monoclinic CaSF in C2/m, #12
functional: DFT (LDA)
polycrystalline shear modulus in the Voigt-Reuss-Hill approximation: 16.20 GPa
VRH Young's modulus: 45.24 GPa
polycrystalline Poisson's ratio ν (Hill average): 0.397

cubic PoO₂ in Fm3̄m, #225, biaxial ε∥ = +3%, (001) plane
functional: DFT-HSE06
D_calc: 9.599 g/cm³
nearest-neighbor distance averaged over all atoms: 2.384 angstrom
distance from polonium to the closest atom in its first coordination shell: 2.384 angstrom
longest Po bond length in the first coordination shell: 2.384 angstrom
strain along the (001) plane normal: -1.530 %
observed: unstrained PoO2 (Fm-3m): density 8.96 g/cm³